formula & system & theory & remark & result \\
\hline
slab model of the orthorhombic Pca21 HfO$_2$ (010) surface (free-standing, 6 cation layers) & polar axis c, at +3% biaxial strain, bare & HSE06 on r2SCAN+rVV10 geometries & this method missed its lab check; it may have no barrier to the lower form; only metastable; the k-mesh can miss a band edge & E$_{vac}$ − E$_{VBM}$(bulk) averaged over both surfaces 8.77 eV \\
slab model of the orthorhombic Pca21 Hf$_{0.5}$Zr$_{0.5}$O$_2$ (111) surface (free-standing, 3 cation layers) & polar axis c, Hf and Zr in alternate planes, bare & r2SCAN+rVV10 & not checked against measurements; the k-mesh can miss a band edge & IE (positive polar face) 6.34 eV; ionisation energy I of the surface with negative bound charge 7.22 eV; electron affinity E$_{vac}$ − E$_C$ on the side with positive bound polarization charge 2.56 eV; E$_{ea}$ (negatively polarised face) 3.43 eV; theoretical energy band gap (counting any surface states) 3.79 eV \\
slab model of the orthorhombic Pca21 ZrO$_2$ (100) surface (free-standing, 12 cation layers) & polar axis c, bare & one-shot HSE06 on r2SCAN+rVV10 orbitals and geometries & this method missed its lab check; the k-mesh can miss a band edge & E$_{vac}$ − E$_{VBM}$(bulk) averaged over both surfaces 8.54 eV \\